| Crystal | System | Method | Remark | Segregation energy from its most stable site in bulk Cu (negative if bound) (most stable site) [eV] |
|---|---|---|---|---|
| Σ27 (115)[1-10] symmetric tilt GB in fcc Cu containing P | 1.0 solute atoms/nm² | PBEsol | the same calculation in r2SCAN missed its lab check; may depend on the cell's size | -0.28 |